| Compound | System | Theory | Remark | log10 kf(200 °C) in s⁻¹ | log10 kf(300 °C) in s⁻¹ | log10 kf(400 °C) in s⁻¹ | log10 of the reverse rate constant in s⁻¹ at 300 °C, per site at unit coverages |
|---|---|---|---|---|---|---|---|
| the reaction cyclo[CCHCHCHCHCH]* → cyclo[CCCHCHCHCH]* + H* on Ru(10-11) | - | harmonic transition-state theory on r²SCAN+rVV10//rev-vdW-DF2 | the same calculation in rev-vdW-DF2 missed its lab check on barriers | 9.0 | 9.8 | 10.3 | 6.5 |
| the reaction NH3* → NH2* + H* on Mo(110) precovered with 1.7 PhEt per nm² | 1.75 nm² cell, PhEt: ethylbenzene | harmonic transition-state theory on optB88-vdW//rev-vdW-DF2 | the same calculation in rev-vdW-DF2 missed its lab check on clean surfaces' barriers; the search may have missed a lower arrangement of the layer | 6.2 | 7.2 | 8.0 | -1.3 |